Computed values

Formula, Symmetry, Functional, Result, experimental value
NaSrAsO4, P6_1, r2SCAN, calculated density 3.94 g/cm3; E_compound − E_competing phases 32 meV per atom; cohesive energy per atom 4.69 eV/atom, -
Tm6Ni2Hg, Immm, r2SCAN, calculated density 10.46 g/cm3; E_compound − E_competing phases 4 meV per atom; D(E_F) 0.86 per eV per atom, -
Mo3Ir, Pm-3n, r2SCAN, calculated density 13.01 g/cm3; E_compound − E_competing phases 75 meV per atom; cohesive energy per atom 6.10 eV/atom; D(E_F) 1.10 per eV per atom, -
12R-Rb2LiFeF6, -, r2SCAN+U, calculated density 4.05 g/cm3; E_compound − E_competing phases -9 meV per atom, -
V2SiO4, Fd-3m, r2SCAN+U, calculated density 4.61 g/cm3; E_compound − E_competing phases -43 meV per atom, -
SiSeS, P2_1/c, r2SCAN, calculated density 2.87 g/cm3; E_compound − E_competing phases 8 meV per atom; cohesive energy per atom 4.02 eV/atom, "SiSeS (phase not stated): density 2.67 g/cm³ (orthorhombic, shock-synthesised, X-ray density)"
La2B4O9, P-1, r2SCAN, calculated density 4.98 g/cm3; E_compound − E_competing phases 5 meV per atom; cohesive energy per atom 6.98 eV/atom, -
AgPbF6, P-1, r2SCAN, calculated density 5.82 g/cm3; E_compound − E_competing phases 2 meV per atom; cohesive energy per atom 3.12 eV/atom, -
NiTeO4, P21/c, r2SCAN+U, calculated density 6.29 g/cm3; E_compound − E_competing phases -55 meV per atom, -
Ag2CdGeSe4, I-4, r2SCAN, calculated density 5.61 g/cm3; E_compound − E_competing phases -1 meV per atom, -
Ba2CaB6O12, R-3, r2SCAN+rVV10, calculated density 3.72 g/cm3; E_compound − E_competing phases 8 meV per atom; cohesive energy per atom 6.70 eV/atom, -
YAl3Ge3, R-3, r2SCAN, calculated density 4.20 g/cm3; E_compound − E_competing phases -5 meV per atom; cohesive energy per atom 4.14 eV/atom; D(E_F) 0.11 per eV per atom, -
PdSn, Pnma, r2SCAN, calculated density 9.60 g/cm3; E_compound − E_competing phases -45 meV per atom; cohesive energy per atom 4.16 eV/atom; D(E_F) 0.24 per eV per atom, -
CsBaPO4, P2_1/m, r2SCAN, calculated density 4.25 g/cm3; E_compound − E_competing phases 27 meV per atom; cohesive energy per atom 5.32 eV/atom, -
Na2TlBi, Fm-3m, r2SCAN+rVV10, calculated density 6.99 g/cm3; E_compound − E_competing phases -23 meV per atom; cohesive energy per atom 2.16 eV/atom, -
ZnAlSbTe, Pmm2, r2SCAN+rVV10, calculated density 4.94 g/cm3; E_compound − E_competing phases 45 meV per atom; cohesive energy per atom 3.02 eV/atom, -
K2WSe4, Pnma, r2SCAN+rVV10, calculated density 4.45 g/cm3; E_compound − E_competing phases -48 meV per atom; cohesive energy per atom 3.95 eV/atom, -
Ca3Ni2, C2/m, r2SCAN, calculated density 3.19 g/cm3; cohesive energy per atom 3.16 eV/atom; D(E_F) 0.448 per eV per atom, -
paraelectric antimony sulphoiodide, Pnma, r2SCAN+rVV10, calculated density 5.17 g/cm3; E_compound − E_competing phases -39 meV per atom; cohesive energy per atom 2.82 eV/atom, "density 5.33 g/cm³ (308 K, X-ray)"
LiRhAl2, Fm-3m, r2SCAN, calculated density 5.05 g/cm3; E_compound − E_competing phases -30 meV per atom; cohesive energy per atom 4.29 eV/atom; D(E_F) 0.35 per eV per atom, -
Ba4MgSi2N6, Fddd, r2SCAN, calculated density 5.18 g/cm3; E_compound − E_competing phases -13 meV per atom; cohesive energy per atom 4.84 eV/atom, -
Y2AsS, R-3m, r2SCAN, calculated density 5.16 g/cm3; E_compound − E_competing phases 2 meV per atom; cohesive energy per atom 5.59 eV/atom; D(E_F) 0.30 per eV per atom, -
Sr2Bi, I4/mmm, rev-vdW-DF2, calculated density 5.53 g/cm3; E_compound − E_competing phases 15 meV per atom; D(E_F) 0.31 per eV per atom, "density 5.75 g/cm³ (La2Sb type, X-ray diffraction)"
Li9V5Si2O16, P-1, r2SCAN+U, calculated density 3.84 g/cm3; E_compound − E_competing phases 46 meV per atom, -
Nb3Tc2, I4/mmm, r2SCAN+rVV10, calculated density 9.66 g/cm3; E_compound − E_competing phases 0 meV per atom; cohesive energy per atom 7.08 eV/atom; D(E_F) 0.41 per eV per atom, -
TbThC, R3m, optB86b-vdW, calculated density 9.55 g/cm3; E_compound − E_competing phases 21 meV per atom; D(E_F) 1.07 per eV per atom, -
LaBiO3, R3c, r2SCAN, calculated density 7.68 g/cm3; E_compound − E_competing phases 83 meV per atom; cohesive energy per atom 5.40 eV/atom, -
perovskite potassium trifluoromagnesate, Pm-3m, r2SCAN, calculated density 3.17 g/cm3; cohesive energy per atom 4.62 eV/atom, "density 3.151 g/cm³ (perovskite, single crystal, 298 K, bulk density)"
MgTaN2, I41/amd, r2SCAN, calculated density 9.53 g/cm3; E_compound − E_competing phases 72 meV per atom; cohesive energy per atom 6.10 eV/atom; D(E_F) 0.20 per eV per atom, -
K2Ga3, I4/mmm, r2SCAN, calculated density 3.49 g/cm3; E_compound − E_competing phases -24 meV per atom; cohesive energy per atom 2.28 eV/atom, -
β-CoSn3, -, r2SCAN, calculated density 8.19 g/cm3; E_compound − E_competing phases 91 meV per atom; cohesive energy per atom 3.54 eV/atom; D(E_F) 0.31 per eV per atom, -
HfZr2N4, Cmcm, r2SCAN, calculated density 8.14 g/cm3; E_compound − E_competing phases 59 meV per atom; cohesive energy per atom 7.04 eV/atom, -